{"formula": "AuAg5", "sg": "P4/mmm", "case": "(110) surface, 6.1 Å film", "xc": "HISS", "D(E) averaged from about 0.2 eV below to about 0.2 eV above EF [states/eV per atom]": 0.249}
{"formula": "YbHg3(10-10) surface", "sg": "P6_3/mmc, no. 194", "case": "thickness t = 11.2 Å", "xc": "DFT (r2SCAN)", "remark": "doubtful: two programs disagree under PBEsol", "D(E) averaged from about 0.2 eV below to about 0.2 eV above EF [states/eV per atom]": 0.387}
{"formula": "Ti4NbCo5(1 0 1) surface", "sg": "P4/mmm, no. 123", "case": "thickness t = 11.4 Å", "xc": "DFT (r2SCAN)", "D(E) averaged from about 0.2 eV below to about 0.2 eV above EF [states/eV per atom]": 0.653, "spin polarization near the Fermi level [%]": 40.65, "largest local magnetic moment (spin contribution) [μB]": 1.567}
{"formula": "Mg4RhAu2Ag(11-20) surface", "sg": "R-3m, no. 166", "case": "thickness t = 4.5 Å", "xc": "optPBE-vdW", "remark": "doubtful", "D(E) averaged from about 0.2 eV below to about 0.2 eV above EF [states/eV per atom]": 0.508}
{"formula": "MgHfZn(1 0 0) surface", "sg": "P4/nmm, no. 129", "case": "thickness t = 8.0 Å", "xc": "rev-vdW-DF2", "D(E) averaged from about 0.2 eV below to about 0.2 eV above EF [states/eV per atom]": 0.686}
{"formula": "La2NiSn4(0 1 0) surface", "sg": "Amm2, no. 38", "case": "thickness t = 9.0 Å", "xc": "hybrid DFT (HSE06)", "D(E) averaged from about 0.2 eV below to about 0.2 eV above EF [states/eV per atom]": 0.528}
{"formula": "CaRhP", "sg": "I41md", "case": "(110) surface, 10.2 Å film", "xc": "MVS", "D(E) averaged from about 0.2 eV below to about 0.2 eV above EF [states/eV per atom]": 0.386}
{"formula": "tetragonal CePdAl3(1 0 0) surface", "case": "thickness t = 8.5 Å", "xc": "DFT-PBEsol", "D(E) averaged from about 0.2 eV below to about 0.2 eV above EF [states/eV per atom]": 2.198}
{"formula": "TaVMoC2(11-20) surface", "sg": "R3m, no. 160", "case": "thickness t = 9.1 Å", "xc": "r²SCAN+SOC", "D(E) averaged from about 0.2 eV below to about 0.2 eV above EF [states/eV per atom]": 0.619}
{"formula": "Rh2CoSe6", "case": "(100) thin film, film thickness ~9 Å, plane indexed on the ordered lattice", "xc": "optB88-vdW", "remark": "doubtful: the average over energy may be far from the value at the Fermi level itself, and can even change the other way", "D(E) averaged from about 0.2 eV below to about 0.2 eV above EF [states/eV per atom]": 0.660}
{"formula": "Ca2Mg4Zn", "sg": "R-3m, no. 166", "xc": "HSEsol", "D(E) averaged from about 0.2 eV below to about 0.2 eV above EF [states/eV per atom]": 0.440}
{"formula": "Ni6Zn2C", "sg": "Fm-3m", "case": "(111) surface, 12.5 Å film", "xc": "hybrid DFT (HSE06)", "D(E) averaged from about 0.2 eV below to about 0.2 eV above EF [states/eV per atom]": 0.301}
{"formula": "HfTiMoCu(1 1 0) surface", "sg": "P4mm, no. 99", "case": "thickness t = 6.9 Å", "xc": "DFT (r2SCAN)", "D(E) averaged from about 0.2 eV below to about 0.2 eV above EF [states/eV per atom]": 0.989}
{"formula": "BaAu2GaGe", "sg": "P4/nmm", "case": "(100) surface, 9.2 Å film", "xc": "DFT (r2SCAN)", "D(E) averaged from about 0.2 eV below to about 0.2 eV above EF [states/eV per atom]": 0.525}
{"formula": "WRh4Pt4(0 0 1) surface", "sg": "I4/mmm, no. 139", "case": "thickness t = 5.8 Å", "xc": "DFT (r2SCAN)", "D(E) averaged from about 0.2 eV below to about 0.2 eV above EF [states/eV per atom]": 1.120}
{"formula": "Zr2Co2Sn", "sg": "Cmmm", "case": "(110) surface, 3.7 Å film", "xc": "v2-sregTM", "remark": "doubtful", "D(E) averaged from about 0.2 eV below to about 0.2 eV above EF [states/eV per atom]": 0.961}